Calculated properties

[r²SCAN] ordered In₀.₅Ga₀.₂₅Al₀.₂₅N (space group No. 40): energy difference ΔE with respect to the I4̄ ordered configuration = 31.13 meV atom⁻¹
[PET-OMAD-S+D3(BJ) (machine-learned potential)] zinc indium selenide (space group No. 42): energy difference ΔE with respect to the I4̄ ordered configuration = 4.368 meV atom⁻¹
[PBE0] zinc thiogallate (space group No. 40) (remark: doubtful: it includes the strain energy of another functional's geometry): energy difference ΔE with respect to the I4̄ ordered configuration = 21.09 meV atom⁻¹
[LDA] AlYIn₂N₄ (space group No. 42): energy difference ΔE with respect to the I4̄ ordered configuration = -14.10 meV atom⁻¹
[PBE+D3] zinc gallium telluride (space group No. 40): energy difference ΔE with respect to the I4̄ ordered configuration = 19.20 meV atom⁻¹
[PBE] CZTSe (space group No. 42): energy difference ΔE with respect to the I4̄ ordered configuration = 3.589 meV atom⁻¹
[r²SCAN] zinc aluminum selenide (space group No. 40) (remark: doubtful: it includes the strain energy of another functional's geometry): energy difference ΔE with respect to the I4̄ ordered configuration = 20.84 meV atom⁻¹
[LDA] ZnAg₂SiSe₄ (space group No. 5), C2 order (remark: doubtful: it includes the strain energy of another functional's geometry): energy difference ΔE with respect to the I4̄ ordered configuration = 89.42 meV atom⁻¹
[PBE+D3] ordered Sn₀.₂₅Ge₀.₆₂₅Si₀.₁₂₅ (space group No. 39): energy difference ΔE with respect to the I4̄ ordered configuration = 6.725 meV atom⁻¹
[LDA] In₂HgTe₄ (space group No. 39) (remark: doubtful: it includes the strain energy of another functional's geometry): energy difference ΔE with respect to the I4̄ ordered configuration = 9.084 meV atom⁻¹